Calculated properties

reduced-density amorphous InGaZnO4 (ρ = 5.53 g cm⁻³), In atom (with a share of the trapped electrons; neighbours O at 2.15, 2.15, 2.15 and 2.47 Å; nearest metal In at 2.75 Å; 2.03 Å from the defect) at an O vacancy (charge 0; the missing O was bonded to 2 In and 1 Ga; nearest metals In at 1.5 Å, In at 2.0 Å, Ga at 2.9 Å, Ga at 3.2 Å and In at 3.2 Å) by HSE06 on r2SCAN geometries (remark: such values missed their lab check, which had only other elements; a learned potential made the glass) => QCC C_Q for In-115 -298 MHz, quadrupolar asymmetry 0.65